First-principles data

Au1 Se4 Y5 [I4/m] was studied in GGA-PBEsol, where its density of states within about 0.4 eV of the Fermi level equals 0.446 states/eV per atom.

Within r²SCAN, the neutral V_{Fe} defect (site 1 of 3) in Fe5 Ga3 [Cmmm] (32-atom cell) is found to have a density of states within about 0.4 eV of the Fermi level of 0.496 states/eV per atom, a spin polarisation near the Fermi level of -34.22 %, a net spin moment of the cell of 49.09 μB and a largest spin moment on one atom of 2.811 μB.

The neutral V_{Co} defect in Ag4 Al3 Co1 [R3m] (32-atom cell) was studied in GGA-PBEsol, where its density of states within about 0.4 eV of the Fermi level equals 0.415 states/eV per atom, its spin polarisation near the Fermi level equals -5.01 %, its net spin moment of the cell equals 1.121 μB and its largest spin moment on one atom equals 0.337 μB.

Co3 Ru3 Ti1 W1 [P-4m2] was studied in MGGAC, where its density of states within about 0.4 eV of the Fermi level equals 0.995 states/eV per atom.

The neutral V_{Zr} defect (13-fold site) in In5 Zn2 Zr4 [P2/m] (33-atom cell) was studied in r²SCAN, where its density of states within about 0.4 eV of the Fermi level equals 0.486 states/eV per atom.

Within LDA (VWN), Al2 Nb1 Ni8 Rh1 [P4/mmm] is found to have a density of states within about 0.4 eV of the Fermi level of 0.917 states/eV per atom.

Within mBEEF, Mo1 S8 Ta1 W2 [Cm] is found to have a density of states within about 0.4 eV of the Fermi level of 0.248 states/eV per atom.

The Ir_{Si} defect in Co3 Si1 [P63/mmc] (1 in 6) was studied in GGA-PBEsol, where its density of states within about 0.4 eV of the Fermi level equals 1.399 states/eV per atom.